amorphous multicomponent oxide with In, Ga and Zn cations in a mole ratio of 1:1:4, O atom (bonded to 1 Ga and 3 Zn at 1.87 to 2.14 Å), defect-free, quenched sample 1
functional: r2SCAN
remark: such values missed their lab check; a learned potential made the glass
C_Q(¹⁷O): 2.71 MHz
electric field gradient asymmetry parameter: 0.09

amorphous multicomponent oxide with In, Ga and Zn cations in a mole ratio of 2:2:1, O atom (bonded to 3 In and 1 Zn; 3.91 Å from the defect) at interstitial H (charge +1; as a hydroxyl; nearest metals Ga at 2.5 Å, Ga at 2.5 Å, In at 2.6 Å, Ga at 2.7 Å and In at 3.1 Å)
functional: r2SCAN
remark: such values missed their lab check; a learned potential made the glass
C_Q(¹⁷O): -2.73 MHz
electric field gradient asymmetry parameter: 0.49